1. CuMnO$_2$ [I4$_1$22]: SevenNet-l3i5 (machine-learned potential) (remark: doubtful: the cell and its end members may not have kept one structure) energy of mixing from CuO and MnO in the P42/mmc structure -61.09 meV/atom